Calculated properties

| formula | symmetry | method | remark | E$_{mix}$ (ref. Sr$_{4}$Bi$_{2}$S and Ba$_{4}$Bi$_{2}$S, both I4/mmm) [meV atom⁻¹] |
|---|---|---|---|---|
| Ba3SrBi2S | Immm | AM05 | doubtful: the cell and its end members may not have kept one structure | -32.43 |